At the rev-vdW-DF2 level, HCOOH adsorbed on Mo(110) with a precoverage of 10.7 CO nm⁻² (1.12 nm² cell) (remark: this method missed its lab check on clean surfaces) shows a surface binding energy of the adsorbate, E<sub>b</sub> (negative if bound) of -0.72 eV and a change in adsorption energy relative to the clean surface (positive = weaker binding) of 0.97 eV.